DFT results

At the r²SCAN level, ZrO2 in the tetragonal P42/nmc phase with 12.5% silicon substitution on the cation sublattice (stress-free, one quasi-random Zr28Si4O64 cell) (remark: not checked against measurements; the tetragonal cell is distorted, and is tetragonal only on average) shows a mean high-frequency relative permittivity of 4.80.
At the harmonic transition-state theory on rev-vdW-DF2 level, the reaction CH3CHCH2N(CH3)CH3* → CH3N(CH3)CH2CHCH2* + H* on Ni/Si-terminated NiSi(111) (remark: this method missed its lab check on barriers) shows a log10(k1/s⁻¹), forward step, T = 200 °C of -3.2, a log10(k1/s⁻¹), forward step, T = 300 °C of -0.3, a log10(k1/s⁻¹), forward step, T = 400 °C of 1.7 and a log10 kb (s⁻¹ per site, unit coverages) at 300 °C of -1.5.
At the r²SCAN ΔSCF level, an O atom (of a hydroxyl; neighbours Zn at 1.98 Å (which has 5 O), In at 2.24 Å (5 O); H at 0.999 Å; 1.0 Å from the defect) at interstitial H (charge -1; as a hydroxyl; nearest metals Zn at 2.4 Å, Zn at 2.4 Å, Zn at 2.5 Å, In at 2.7 Å and In at 3.0 Å) in amorphous In-Zn oxide (In:Zn = 1:1) (remark: a learned potential made the glass; it may ionize in a larger cell; metals trap two of the electrons, and in HSE06 such forms are almost never as stable as charge +1; without the cell's charged background, about 0.2 eV higher per unit of positive charge) shows an oxygen 1s core-level binding energy minus its mean value in the film without defects of 0.10 eV.
At the ωB97M-V//ωB97X-D3(BJ) level, gas-phase Hf(NCO)3 fragmentation yielding Hf(NCO)2 and NCO (remark: not checked against measurements) shows a BDE(0 K) of 5.20 eV.
According to r²SCAN+rVV10, Y-doped wurtzite Al0.75Sc0.25N with Y on 16.7% of cation sites ((0001) film at +2% biaxial strain, one quasi-random Al28Sc12Y8N48 cell, uniform polarization reversal through the layered hexagonal structure) (remark: not checked against measurements) has an activation barrier for ferroelectric switching of 139.3 meV per formula unit and an energy of the switched state relative to the initial state, with the dopant sites unchanged of 0.7 meV per formula unit.
At the r²SCAN level, a Ga atom (bonded to 4 O; 3.42 Å from the defect) at interstitial H (charge -1; as a hydroxyl; nearest metals Ga at 2.5 Å, Ga at 2.7 Å, In at 2.7 Å, Ga at 3.3 Å and Zn at 3.3 Å) in amorphous InGaZnO4 of low density (5.24 g/cm³) (remark: not checked against measurements; a learned potential made the glass; metals trap two of the electrons, and in HSE06 such forms are almost never as stable as charge +1; includes a lasting rearrangement of the glass; without the cell's charged background, about 0.2 eV higher per unit of positive charge; with the core hole its sign may differ) shows a Ga 1s XPS binding energy shift (initial-state approximation) referenced to the mean of all Ga sites in the defect-free film of -0.01 eV and an initial-state Ga 1s core-level binding energy shift relative to the same atom in the defect-free structure of -0.01 eV.
At the r²SCAN level, H interstitial migration in ruthenium (P6_3/mmc) (remark: this method missed its lab check on activation energies) shows a diffusion barrier along [001] without ZPE correction of 0.50 eV and an Em along [001] (with ZPE) of 0.55 eV.
According to r²SCAN, the H-F pair (H(i)–F(i)) in low quartz (silica) (net spin 1 μB at charge -1 and 0 μB at charge -2) (remark: one charge is never the lowest (negative U); the pair isn't bound at some charges; such barriers missed their lab check, and real ones can be far lower) has a ΔEb for electron capture, q = -1 (classical, from potential energy curves along the configuration coordinate) of 0.00 eV, a Marcus-theory energy barrier to electron capture, initial charge -1 of 0.00 eV and a hole capture barrier from Marcus theory (initial charge state -2) of 0.67 eV.